DFT results

## W2O2I3Br5 [P1]
r²SCAN+rVV10 results
mean shortest distance from I to any other atom: 2.679 Å

## Cs2SICl3Br2 [Fmm2]
r2SCAN results
mean shortest distance from I to any other atom: 2.693 Å

## Cs₂MgI₃Cl [Immm]
r2SCAN results
mean shortest distance from I to any other atom: 2.967 Å

## Fr₂Li₃I₅ [C2/m]
r2SCAN results
mean shortest distance from I to any other atom: 2.753 Å

## Fr2Li3I2Br3 [C2/m]
r2SCAN results
mean shortest distance from I to any other atom: 2.764 Å
mean shortest distance from Br to any other atom: 2.487 Å

## GaIBr [C2/m]
rVV10 results
mean shortest distance from I to any other atom: 2.556 Å
mean shortest distance from Br to any other atom: 2.546 Å

## Hf₂Cl₄IBr₃ [P1]
HSE06+D3 results
mean shortest distance from I to any other atom: 2.670 Å